Computed values

F6InK3 [Pn-3, no. 201] was studied in HSE, where its computed E_gap equals 7.59 eV.